{"formula": "(11-20)-oriented Cu2Se2Sr surface", "sg": "P-3m1, No. 164", "case": "8.2 Å thin film", "xc": "TASK", "ionization energy [eV]": 3.40}
{"formula": "GeSe4Sn", "sg": "C2/c, No. 15", "xc": "HSE06+D3", "length of lattice vector a [Å]": 12.61, "unit cell dimension b [Å]": 7.410, "c [Å]": 6.392, "ρ_calc [g/cm³]": 5.638, "avg. NN distance rNN [Å]": 2.576, "β (conventional cell) [°]": 90.14}
{"formula": "(110)-oriented CoFe2Pd3 surface", "sg": "P4/mmm, No. 123", "case": "3.7 Å thin film", "xc": "PBEsol", "total magnetic moment per atom [μB/atom]": 1.56}
{"formula": "KO (potassium peroxide)", "sg": "Cmce, No. 64", "case": "(110) surface, 4.8 Å thin film", "xc": "LDA", "remark": "doubtful: it includes the strain energy of another functional's geometry", "surface energy per unit area [J m-2]": 0.44}
{"formula": "CaPd2Sn", "case": "(100) film, about 8 Å thick, orientation given in the ordered crystal's axes, with germanium in place of the outermost tin", "xc": "PBEsol", "avg. NN distance rNN [Å]": 2.596, "vertical distance between the top and bottom atoms [Å]": 6.216, "substituent–host nearest-neighbor distance in the film [Å]": 2.423}
{"formula": "P2PtSi3", "sg": "P1, No. 1", "xc": "LMBJ", "calculated largest energy gap near the Fermi level [eV]": 0.951, "calculated energy gap between occupied and unoccupied states [eV]": 0.951}
{"formula": "CoHfMoTi", "sg": "F-43m, No. 216", "xc": "rev-vdW-DF2", "density of states N(E) averaged over approximately EF ± 0.2 eV [states/eV per atom]": 0.935, "mean carrier speed at the Fermi energy [10⁵ m/s]": 3.005}
{"formula": "Ge3N4 (germanium nitride)", "case": "(0001) film, approximately 8 Å thick, with Sb on the outermost N sites", "xc": "HSE06", "electron affinity χ [eV]": 4.31}